r2SCAN + T-matrix and Boltzmann transport predicts that Bi_Si in 3C-carborundum (charge +1, no free-carrier scattering, 1e20 defects/cm³) (remark: this method missed its lab check on dopants that give free carriers) has a LTC at room temperature with the defect modelled solely by its mass difference ΔM of 170 W/m-K.